DFT results

rock-salt ZnO, Cr atom occupying a Zn lattice site, substitution level 1/16; PBE+U (remark: doubtful: the moment doesn't fit the electron count, so bands are partly filled on this k-mesh); net spin magnetic moment per cell 3.037 μB; highest spin moment of any atom 2.772 μB
Al₂GaN₃ (Cm), neutral vacant Al site (site 4 of 4), 36 atoms/cell; r2SCAN meta-GGA (remark: doubtful: two programs disagree under PBEsol); net spin magnetic moment per cell 3.001 μB
In₂Sc₃Y₂N₇ (Imm2), Pb atom occupying an In lattice site (site 1 of 2), substitution level 1/4; DFT (PBEsol) (remark: doubtful); net spin magnetic moment per cell 0.180 μB; highest spin moment of any atom 0.032 μB
SnGeO₄ (Cmmm), neutral F interstitial, 24 atoms/cell; r2SCAN meta-GGA; net spin magnetic moment per cell 1 μB; highest spin moment of any atom 0.649 μB
ZrGeO₄ (F222), N atom occupying an O lattice site (3-fold site), (110) biaxial strain ε∥ = +1.5% (ordered-cell indexing), 1 of 20 sublattice sites; DFT (PBE); net spin magnetic moment per cell 1 μB; highest spin moment of any atom 0.697 μB
HgCdSe₂ (P3m1), neutral vacant Hg site, 36 atoms/cell; DFT (PBEsol); net spin magnetic moment per cell 0.038 μB; highest spin moment of any atom 0.002 μB
AlGaO₃ (Cm), neutral vacant Al site (6-fold site), 30 atoms/cell; WC; net spin magnetic moment per cell 3 μB; highest spin moment of any atom 0.549 μB
Co₃O₄ (I4₁/amd), Mn atom occupying a Co lattice site (4-fold site), substitution level 1/12; DFT (PBE) (remark: doubtful: the cells may be in different spin or electronic states, so their differences needn't come from the stated change); net spin magnetic moment per cell 14 μB; highest spin moment of any atom 4.074 μB
Ga₂MgGeN₄ (Pmm2), Bi atom occupying a Ge lattice site, (001) biaxial strain ε∥ = +2% (ordered-cell indexing), 1 of 4 sublattice sites; DFT (PBEsol); net spin magnetic moment per cell 0.926 μB; highest spin moment of any atom 0.166 μB
calcite-type GaBO3 (R-3c), Be substituting for B, 1 in 8; DFT (PBEsol); net spin magnetic moment per cell 1 μB; highest spin moment of any atom 0.127 μB
Sn₃SiGe₅C₉ (P31m), Bi atom occupying a Sn lattice site, substitution level 1/6; r²SCAN+D3(BJ) (remark: doubtful: the moment doesn't fit the electron count, so bands are partly filled on this k-mesh); net spin magnetic moment per cell 0.840 μB; highest spin moment of any atom 0.143 μB
InAs, neutral vacant As site, 32 atoms/cell; WC (remark: doubtful); net spin magnetic moment per cell 0.000 μB; highest spin moment of any atom 0.000 μB
β-MgSO₄, N atom occupying an O lattice site (site 2 of 3), with 3.12% nitrogen; DFT-LDA; net spin magnetic moment per cell 1 μB; highest spin moment of any atom 0.625 μB
In₃PAsSb (Imm2), Sn atom occupying a Sb lattice site, substitution level 1/5; DFT (PBEsol) (remark: doubtful); net spin magnetic moment per cell 0.222 μB; highest spin moment of any atom 0.032 μB
AlYO₃ (R32), Zn atom occupying an Al lattice site, substitution level 1/8; r²SCAN+D3(BJ); net spin magnetic moment per cell 0.999 μB; highest spin moment of any atom 0.103 μB
MnMgTe₂ (P4̄m2), Bi atom occupying a Mn lattice site, substitution level 1/8; PBE+rVV10L; net spin magnetic moment per cell 4.001 μB; highest spin moment of any atom 4.154 μB
Al2O3 (R-3), Ge substituting for Al (site 1 of 3), 25% Ge; r²SCAN+D3(BJ); net spin magnetic moment per cell 0.991 μB; highest spin moment of any atom 0.291 μB
FeSbO4 (Cmmm), neutral Sb vacancy, 24-atom cell; r2SCAN meta-GGA; net spin magnetic moment per cell 1 μB; highest spin moment of any atom 3.124 μB
Al₂CO (P6̄m2), neutral vacant C site, 32 atoms/cell; WC (remark: doubtful: the moment doesn't fit the electron count, so bands are partly filled on this k-mesh); net spin magnetic moment per cell 1.025 μB; highest spin moment of any atom 0.167 μB
Sn₂TiSe₆ (P3̄m1), As atom occupying a Se lattice site (site 3 of 3), substitution level 1/24; r²SCAN+D3(BJ) (remark: doubtful: the moment doesn't fit the electron count, so bands are partly filled on this k-mesh); net spin magnetic moment per cell 0.781 μB; highest spin moment of any atom 0.220 μB
Al₅GaN₆ (Cm), neutral vacant Al site (site 2 of 5), 36 atoms/cell; TPSS; net spin magnetic moment per cell 3 μB; highest spin moment of any atom 0.473 μB
In₂Zn₃Te₆ (P3m1), Hg atom occupying an In lattice site (4-fold site), substitution level 1/6; r2SCAN meta-GGA (remark: doubtful: the moment doesn't fit the electron count, so bands are partly filled on this k-mesh); net spin magnetic moment per cell 0.556 μB; highest spin moment of any atom 0.053 μB
HfGeO₄ (Cmmm), neutral vacant Ge site, 48 atoms/cell; HSEsol (remark: doubtful); net spin magnetic moment per cell 4 μB
GaIn₃TeSe₃ (P3m1), neutral vacant In site (site 1 of 3), 32 atoms/cell; PBE+D3(BJ) (remark: doubtful); net spin magnetic moment per cell 0.456 μB; highest spin moment of any atom 0.028 μB
Al₁₀CuLiO₁₆ (P2/m), neutral F interstitial, 28 atoms/cell; r2SCAN meta-GGA; net spin magnetic moment per cell 1 μB; highest spin moment of any atom 0.689 μB
GaInAs₂ (P3m1), neutral vacant In site (site 1 of 3), 48 atoms/cell; r²SCAN+D4 (remark: doubtful: the moment doesn't fit the electron count, so bands are partly filled on this k-mesh); net spin magnetic moment per cell 1.13 μB; highest spin moment of any atom 0.319 μB
rutile CoF₂, neutral vacant Co site, biaxial ε∥ = -1.6% on (001), 24 atoms/cell; PW91; net spin magnetic moment per cell 23 μB; highest spin moment of any atom 2.939 μB
Mg3ZnO4 (Cmmm), neutral Mg vacancy (site 1 of 2), 32-atom cell; r2SCAN meta-GGA; net spin magnetic moment per cell 2 μB; highest spin moment of any atom 0.176 μB
GaAs, neutral H interstitial, 32 atoms/cell; DFT (PBEsol) (remark: doubtful); net spin magnetic moment per cell 0.184 μB; highest spin moment of any atom 0.022 μB
Sn₃SeTe₂ (P3̄m1), Cl atom occupying a Se lattice site, substitution level 1/4; DFT-LDA (remark: doubtful); net spin magnetic moment per cell 0.000 μB; highest spin moment of any atom 0.000 μB
Ge₃SiO₈ (R3̄), Sb atom occupying a Ge lattice site, substitution level 1/6; DFT (PBEsol) (remark: doubtful: the moment doesn't fit the electron count, so bands are partly filled on this k-mesh); net spin magnetic moment per cell 0.530 μB; highest spin moment of any atom 0.166 μB
LiH (Fm-3m), Pb substituting for Li, 1 in 27; HSE06 hybrid DFT (remark: doubtful); net spin magnetic moment per cell 0.250 μB; highest spin moment of any atom 0.046 μB